{"formula": "ZnO doped to 10^20 cm⁻³ with lithium and grown at 1300 °C in 10^−0.5 bar of hydrogen with the anion chemical potential a fraction 1 of the way from the anion-poor to the anion-rich limit", "xc": "r²SCAN", "remark": "hydrogen from H2 or its compound with the anion, whichever gives it the lower chemical potential", "electron chemical potential at 300 K [eV]": 0.0654, "thermal ionisation energy of the acceptor [eV]": 0.234, "log₁₀ solid solubility (cm⁻³)": 21.21, "supersaturation Δμ [eV]": -0.732}
{"formula": "TiCu₂P₂", "sg": "P3̄m1", "xc": "r2SCAN", "V/N [Å³/atom]": 14.2}
{"formula": "Si: the Si(001) surface with 1 C, 1 O and 2 H added, structure 7da7ba", "xc": "PBEsol", "energy relative to the initial configuration [eV]": -0.16}
{"formula": "ReTeSe", "sg": "P1̄", "xc": "r²SCAN+rVV10", "enthalpy of formation [eV/atom]": -0.24}